Computed values

We ran r2SCAN with HSE06 band edges on O incorporated on the P sublattice in MgP4 (P2_1/c) (site 4e at 0.25 0.21 0.75) and found that its unpaired electrons (charge +1) is 0.00, its unpaired electrons (charge 0) is 1 and its unpaired electrons (charge -1) is 0.00.

We ran DFT (r2SCAN) on the (3 0 1) surface plane of Co8Ge (I4/mmm) (outermost layer Co8Ge, subsurface Co8Ge) and found that its outer atoms move out from slab middle (Ge) is 0.24 Å.

We ran DFT (r2SCAN) on the (001) surface of Ba2CoAuN (P4/mmm) (ending in half a plane of CoAu over Ba2N) and found that its moment within spheres of topmost atoms (Co) is 1.77 μB.

When N incorporated on the S sublattice in chalcopyrite AlAgS2 is calculated with r2SCAN with HSE06 band edges (remark: further charges may be stable), the transition level above valence band (0/-1) is 0.95 eV and the transition level below conduction band (0/-1) is 2.20 eV.

When N incorporated on the O sublattice in hexagonal La2O3 is calculated with hybrid DFT (HSE06) (remark: the host may rearrange around N_O(+7); N_O(+7) may not be converged; shallow levels aren't counted), the highest stable charge is 7 e.

When a N-on-Al antisite in Al7BN8 (Cm) (site 4b at 0.26 0.25 0.51) is calculated with r2SCAN with HSE06 band edges (remark: further charges may be stable), the transition level above valence band (+2/+1) is 1.91 eV, the transition level below conduction band (+2/+1) is 3.17 eV, the transition level above valence band (+1/0) is 2.53 eV, the transition level below conduction band (+1/0) is 2.56 eV, the transition level above valence band (0/-1) is 2.75 eV and the transition level below conduction band (0/-1) is 2.34 eV.

When a neutral Y vacancy in YCr6Ge6 (Amm2) (Y-rich) is calculated with DFT (r2SCAN), the unrelaxed formation energy is 3.44 eV and the change of net moment is 0.1 μB.

When a random alloy of CaCr0.5Al1.5O4 (Pnma) is calculated with r2SCAN+U, the mixing energy is 3.1 meV/atom, the interaction parameter is 0.058 eV per shared site, the density is 4.20 g/cm³ and the volume above Vegard's law is 0.1 %.

When O incorporated on the As sublattice in CaAs (P-62m) (site 2e at 0 0 0.29, in the growth that favours it most) is calculated with r2SCAN+rVV10 with HSE06 band edges, the formation energy with Fermi level at valence band top (charge -1) is 1.99 eV.

We ran r2SCAN with HSE06 band edges on Mo incorporated on the Ta sublattice in 6H-Ta2Ba4O9 (P6_3/m) and found that its transition level above valence band (+1/0) is 3.48 eV, its transition level below conduction band (+1/0) is 2.10 eV, its transition level above valence band (0/-1) is 4.32 eV, its transition level below conduction band (0/-1) is 1.27 eV, its transition level above valence band (-1/-2) is 4.75 eV and its transition level below conduction band (-1/-2) is 0.84 eV.

We ran r2SCAN+rVV10 on Bi2Te2Se (R-3m) and found that its computed layer band gap is 1.16 eV, its computed layer least direct gap is 1.47 eV and its computed layer band gap with spin-orbit coupling is 0.42 eV.

We ran r2SCAN+rVV10 on the (110) surface of K2PdBr4 (P4/mmm) (ending in half a plane of K over Br, from the bulk band edges) and found that its ionization energy is 4.9 eV.